DFT results

Q: What does HSE06@PBE give for the (101) surface plane of tetragonal NaReO4 in I41/a (film 9.8 angstroms in thickness)?
A: The calculated minimum direct band gap is 5.427 eV.

Q: What does HISS give for Ra2ZnBi2 in Ibam?
A: The calculated minimum direct band gap is 1.055 eV and the hole effective mass (harmonic mean over directions) is 0.186 m_e.

Task: estimate the HSE06 hybrid DFT result for the (100) surface plane of tetragonal In2BSb3 in I-4m2 (film 4.2 angstroms in thickness).
Answer: calculated minimum direct band gap 0.611 eV

Q: What does HSEsol+SOC give for the (010) surface plane of orthorhombic BaHOBr in Pnma (film 4.3 angstroms in thickness)?
A: The calculated minimum direct band gap is 5.394 eV.

Q: What does GGA-PBEsol give for the (010) surface of LiAuP2 in C2/m (4.8 Å film)?
A: The calculated minimum direct band gap is 1.362 eV.

Q: What does HSE06 hybrid DFT give for the (100) surface of AgVF6 in C2/m (11.8 Å film)?
A: The calculated minimum direct band gap is 2.075 eV.

Q: What does HSEsol give for the (010) surface plane of monoclinic TaSiC2 in Cm (film 6.5 angstroms in thickness) (remark: doubtful)?
A: The calculated minimum direct band gap is 0.533 eV.

Task: estimate the revTPSS result for tetragonal Zr2Pt2GaSb in I-42d.
Answer: calculated minimum direct band gap 0.984 eV

Task: estimate the HISS result for monoclinic Ti2SnPtSe8 in C2/m.
Answer: calculated minimum direct band gap 1.250 eV

Task: estimate the HSE06 hybrid DFT result for the (10-10) surface plane of β-SrCN2 (film 6.8 angstroms in thickness).
Answer: calculated minimum direct band gap 2.850 eV

Task: estimate the HISS result for the (110) surface plane of orthorhombic InAlBP3 in Pmn21 (film 10.5 angstroms in thickness).
Answer: calculated minimum direct band gap 1.395 eV

Task: estimate the HSE06 hybrid DFT result for the (11-20) surface of MgHg3S3Se in R3m (4.2 Å film).
Answer: calculated minimum direct band gap 2.461 eV